With PBEsol on HSE06 bands + SOC, we obtain for ZnCdMg2O4 (space group P-4m2) ((001) biaxial strain, ε = +3%) an electron mobility (directional average, 300 K) of 170.7 cm² V⁻¹ s⁻¹, a mean mobility of electrons parallel to the strained plane at room temperature of 171.2 cm² V⁻¹ s⁻¹ and an electron mobility μ_⊥ (perpendicular to the strained plane, T = 300 K) of 169.7 cm² V⁻¹ s⁻¹.
With HSEsol, we obtain for Pd3In (space group Pm-3m) an electronic DOS in a window of about ±0.2 eV centered on the Fermi energy of 0.515 states/eV per atom and an average band velocity magnitude at E_F of 5.077 10⁵ m/s.
With DFT-PBEsol, we obtain for arsenopyrite-type iridium pernitride (biaxially strained by +2.4% in the (010) plane, cell otherwise fixed) an energy difference ΔE with respect to the unstrained lattice of 29.60 meV/atom and a mean in-plane normal stress in the tension-positive convention of 20.51 GPa.
With GLLB-SC, we obtain for ZrSnC2 (space group P3m1) (remark: doubtful) a harmonic mean of the directional hole effective masses of 0.872 m₀.
With DFT-PBEsol, we obtain for Pt2YBa (space group Amm2) an incompressibility of 47 GPa.
With DFT-PBEsol, we obtain for AgTeS (space group P1) (remark: doubtful) a static k value of 31.7.
Calculations on In4Pd3Ir (space group P4/mmm) with MACE-MPA-0 (machine-learned potential) (remark: doubtful: it relaxed to a cell whose proportions differ from the given one's by over 8%) yield a second-order elastic constant C44 of 51.34 GPa, a Poisson's ratio (Hill) of 0.407, a longitudinal sound velocity v_l (polycrystalline) of 3.653 km/s, a transverse sound velocity v_t of the polycrystalline aggregate of 1.446 km/s and an elastic-constant Debye temperature T_D of 187.4 K.
With DFT (LDA), we obtain for MoTa (space group Fd-3m) a volume per atom of 15.9 A^3/atom.